Calculated properties

Q: What does rigid-ion Morse (force field) give for a (101) slab of tetragonal BaSr$_{2}$Sc$_{2}$O$_{6}$ (space group I4/mmm) (t$_{film}$ = 8.0 Å)?
A: The surface formation energy is 0.70 J/m2.

Task: estimate the r2SCAN+D3(BJ)-ATM result for a (100) slab of orthorhombic KZrF$_{5}$ (space group Immm) (t$_{film}$ = 10.4 Å).
Answer: surface formation energy 0.39 J/m2

Task: estimate the mBEEF result for a (110) slab of cubic MgNi$_{2}$Al (space group Fm$\bar{3}$m) (t$_{film}$ = 4.1 Å) (remark: doubtful: it includes the strain energy of another functional's geometry).
Answer: surface formation energy 1.42 J/m2

Task: estimate the hybrid DFT (HSE06) result for a (110) slab of tetragonal CoNiCu$_{3}$ (space group I4mm) (t$_{film}$ = 3.5 Å) (remark: doubtful: it includes the strain energy of another functional's geometry).
Answer: surface formation energy 1.47 J/m2

Task: estimate the hybrid DFT (HSE06) result for a (010) slab of monoclinic Ni$_{2}$Zr$_{3}$Ge$_{4}$ (space group C2/m) (t$_{film}$ = 4.0 Å) (remark: doubtful: it includes the strain energy of another functional's geometry).
Answer: surface formation energy 1.52 J/m2

Q: What does DFT-PBEsol give for the (10-10) surface of KRhTe2 (space group P-3m1) (17.7 Å film)?
A: The surface formation energy is 0.46 J/m2.

Q: What does r2SCAN+SOC give for a (111) slab of cubic Cs$_{2}$BiF$_{6}$ (space group Fm$\bar{3}$m) (t$_{film}$ = 21.5 Å) (remark: doubtful: it includes the strain energy of another functional's geometry)?
A: The surface formation energy is 0.07 J/m2.

Task: estimate the WC result for the (001) surface of C54 TiGe2 (space group Fddd) (8.7 Å film) (remark: doubtful: it includes the strain energy of another functional's geometry).
Answer: surface formation energy 1.73 J/m2

Task: estimate the MACE-MPA-0 (machine-learned potential) result for a (100) slab of monoclinic RbCrCl$_{3}$ (space group C2/c) (t$_{film}$ = 12.0 Å) (remark: not the ground state).
Answer: surface formation energy 0.11 J/m2

Q: What does DFT (LDA) give for a (110) slab of tetragonal Ti$_{2}$NbZn$_{3}$ (space group P4/mmm) (t$_{film}$ = 7.9 Å) (remark: doubtful: it includes the strain energy of another functional's geometry)?
A: The surface formation energy is 2.11 J/m2.

Task: estimate the SevenNet-l3i5 (machine-learned potential) result for a (110) slab of tetragonal VW$_{3}$Cr$_{4}$ (space group P4/mmm) (t$_{film}$ = 6.3 Å).
Answer: surface formation energy 3.56 J/m2

Task: estimate the hybrid DFT (HSE06) result for a (010) slab of monoclinic In$_{3}$Se$_{2}$S$_{2}$ (space group C2/m) (t$_{film}$ = 3.9 Å) (remark: doubtful: it includes the strain energy of another functional's geometry).
Answer: surface formation energy 0.26 J/m2

Task: estimate the hybrid DFT (HSE06) result for a (100) slab of tetragonal Y$_{2}$InSn$_{2}$ (space group P4/mbm) (t$_{film}$ = 11.6 Å) (remark: doubtful: it includes the strain energy of another functional's geometry).
Answer: surface formation energy 0.77 J/m2

Task: estimate the r2SCAN+SOC result for a (110) slab of cubic PtZnIn (space group F$\bar{4}$3m) (t$_{film}$ = 4.3 Å) (remark: doubtful: it includes the strain energy of another functional's geometry).
Answer: surface formation energy 0.98 J/m2

Task: estimate the PET-OMAD-S (machine-learned potential) result for a (001) slab of orthorhombic SrMg$_{2}$Rh (space group Cmcm) (t$_{film}$ = 16.0 Å).
Answer: surface formation energy 0.77 J/m2

Task: estimate the PET-OMat-S (machine-learned potential) result for a (10$\bar{1}$0) slab of hexagonal CsC$_{8}$ (space group P6/mmm) (t$_{film}$ = 12.9 Å).
Answer: surface formation energy 2.35 J/m2

Q: What does HISS give for a (11$\bar{2}$0) slab of hexagonal YTlSSe (space group P6$_{3}$mc) (t$_{film}$ = 8.0 Å) (remark: doubtful: it includes the strain energy of another functional's geometry)?
A: The surface formation energy is 0.59 J/m2.

Task: estimate the DFT-PBEsol result for a (100) slab of tetragonal TaRuCu$_{2}$ (space group I4/mmm) (t$_{film}$ = 5.4 Å).
Answer: surface formation energy 2.93 J/m2

Task: estimate the DFT-PBEsol result for a (100) slab of monoclinic YSc$_{4}$N$_{5}$ (space group C2/m) (t$_{film}$ = 4.6 Å).
Answer: surface formation energy 3.35 J/m2

Task: estimate the PET-OMAD-S (machine-learned potential) result for a (001) slab of orthorhombic KAs (space group P2$_{1}$2$_{1}$2$_{1}$) (t$_{film}$ = 17.3 Å).
Answer: surface formation energy 0.21 J/m2

Q: What does DFT-PBEsol give for a (110) slab of full-Heusler Ba$_{2}$AuSb (t$_{film}$ = 11.5 Å)?
A: The surface formation energy is 0.49 J/m2.

Task: estimate the hybrid DFT (HSE06) result for a (100) slab of tetragonal KNaMoO$_{2}$F$_{4}$ (space group P4/nmm) (t$_{film}$ = 9.0 Å).
Answer: surface formation energy 0.20 J/m2

Q: What does MACE-MPA-0 (machine-learned potential) give for a (010) slab of monoclinic ordered Ba$_{0.2}$Sr$_{0.8}$O (space group C2/m) (t$_{film}$ = 3.7 Å)?
A: The surface formation energy is 0.82 J/m2.

Q: What does PET-OMat-S (machine-learned potential) give for a (001) slab of monoclinic CrRu$_{2}$ (space group C2/m) (t$_{film}$ = 6.0 Å)?
A: The surface formation energy is 2.89 J/m2.

Task: estimate the r2SCAN+rVV10 result for a (110) slab of cubic MgZrRhZn (space group F$\bar{4}$3m) (t$_{film}$ = 9.1 Å) (remark: doubtful: it includes the strain energy of another functional's geometry).
Answer: surface formation energy 1.71 J/m2

Q: What does DFT-PBEsol give for a (001) slab of tetragonal La$_{2}$IrRhB$_{2}$N$_{2}$ (space group P$\bar{4}$m2) (t$_{film}$ = 15.0 Å)?
A: The surface formation energy is 1.04 J/m2.

Q: What does rVV10 give for a (100)-oriented SSeTeZn3 surface (space group No. 44) (d_slab = 4.0 Å) (remark: doubtful: it includes the strain energy of another functional's geometry)?
A: The surface formation energy is 0.39 J/m2.

Task: estimate the DFT (r2SCAN) result for the (11-20) surface of ScHf2N3 (space group P-3m1) (9.5 Å film).
Answer: surface formation energy 3.01 J/m2

Task: estimate the WC result for a (11$\bar{2}$0) slab of rhombohedral RbIrTe$_{2}$ (space group R$\bar{3}$m) (t$_{film}$ = 10.3 Å) (remark: doubtful: it includes the strain energy of another functional's geometry).
Answer: surface formation energy 0.63 J/m2

Q: What does HSEsol+SOC give for a (001) slab of monoclinic InGaTe$_{3}$ (space group P2$_{1}$/c) (t$_{film}$ = 11.0 Å) (remark: doubtful: it includes the strain energy of another functional's geometry)?
A: The surface formation energy is 0.30 J/m2.

Q: What does MACE-MPA-0 (machine-learned potential) give for a (001) slab of tetragonal AgAl$_{6}$ (space group I4/mmm) (t$_{film}$ = 13.7 Å)?
A: The surface formation energy is 0.95 J/m2.

Task: estimate the MACE-MPA-0 (machine-learned potential) result for a (10$\bar{1}$1) slab of rhombohedral Sn$_{4}$Bi$_{2}$P (space group R$\bar{3}$m) (t$_{film}$ = 11.0 Å).
Answer: surface formation energy 0.27 J/m2